First-principles data

* HfO₂:Gd (6.25 cat%) in the monoclinic P21/c phase with compensating V_O on 1.56% of sites, in-plane lattice fixed to the polar phase's (111) plane at -1% biaxial strain, most stable orientation of this phase, one Hf₃₀Gd₂O₆₃ special quasirandom structure: r2SCAN+rVV10 (remark: the monoclinic phase is strongly distorted) average length of bonds to Gd 2.313 Å